{"compound": "Ag1 F8 La2 (0 1 0)", "space_group": "C2/m", "system": "5.6-Å-thick slab", "method": "HISS", "remark": "doubtful: it includes the strain energy of another functional's geometry", "E_surf [J/m²]": 0.4}
{"compound": "Ca1 Cl1 Cs2 I3 (0 1 0)", "space_group": "Immm", "system": "9.1-Å-thick slab", "method": "r2SCAN+D3(BJ)", "remark": "doubtful: it includes the strain energy of another functional's geometry", "E_surf [J/m²]": 0.2}
{"compound": "K1 P3 Zn4 (11-20)", "space_group": "R-3m", "system": "6.0-Å-thick slab", "method": "r2SCAN", "E_surf [J/m²]": 0.6}
{"compound": "Ge2 La3 Ni3 (1 1 0)", "space_group": "Cmcm", "system": "7.8-Å-thick slab", "method": "r2SCAN+rVV10", "E_surf [J/m²]": 1.3}
{"compound": "Al1 Mg1 Nb1 Ru1 (1 1 0)", "space_group": "F-43m", "system": "13.3-Å-thick slab", "method": "r2SCAN+rVV10", "remark": "doubtful: it includes the strain energy of another functional's geometry", "E_surf [J/m²]": 2.3}
{"compound": "Mo5 Nb4 Ti1 (1 1 0)", "space_group": "P4/mmm", "system": "4.5-Å-thick slab", "method": "r2SCAN+rVV10+SOC", "remark": "doubtful: it includes the strain energy of another functional's geometry", "E_surf [J/m²]": 2.9}
{"compound": "Al1 Au1 Hf1 (11-20)", "space_group": "P63/mmc", "system": "6.7-Å-thick slab", "method": "SCAN+rVV10", "remark": "doubtful: it includes the strain energy of another functional's geometry", "E_surf [J/m²]": 2.1}
{"compound": "BaCdOPo", "space_group": "P63mc", "system": "(11-20) surface, 6.7 Å film", "method": "r2SCAN", "E_surf [J/m²]": 0.4}
{"compound": "Lu2 S2 Te1 (0 1 0)", "space_group": "Immm", "system": "10.4-Å-thick slab", "method": "PET-OMat-S (machine-learned potential)", "E_surf [J/m²]": 0.3}
{"compound": "In3 La4 (10-10)", "space_group": "R-3", "system": "8.4-Å-thick slab", "method": "HSE06", "remark": "doubtful: it includes the strain energy of another functional's geometry", "E_surf [J/m²]": 0.8}
{"compound": "As1 Ba2 (1 0 0)", "space_group": "I4/mmm", "system": "7.4-Å-thick slab", "method": "PBEsol", "E_surf [J/m²]": 0.5}
{"compound": "Mg4 Nb1 Rh5 (1 1 0)", "space_group": "P4/mmm", "system": "8.8-Å-thick slab", "method": "r2SCAN", "E_surf [J/m²]": 1.7}